Simulation summary

monoclinic HfO2 [P2_1/c], barium incorporated on the hafnium sublattice neighboring niobium incorporated on the hafnium sublattice, charge -2, spin 1/2, about C1 symmetry, nucleus: Ba with 7 O at 2.37 to 2.59 Å, part of the defect, 3.34 Å from the atom with the most spin
functional: r2SCAN on HSE06 geometries
∫(ρ↑ − ρ↓) dV over the atom's Voronoi cell: 0.000 electrons

α-cristobalite SiO2(101) with a single-silanol density of 4.9 nm⁻², band of the O-H stretch of OH bonded to Si (the higher in wavenumber of 2 such; one mode per cell) at the reacting site after the step O-HfCl3* + Me2NNH2 → O-HfCl2(NHNMe2)* + HCl (earlier: HfCl4 binds at O-H and loses Cl as HCl), supercell cross-section 1.6 nm²
functional: DFT-PBEsol
remark: not checked against measurements; the product may have lower forms; rough, from few k-points
IR band intensity per simulation cell (sum over both field directions parallel to the surface): 23 km/mol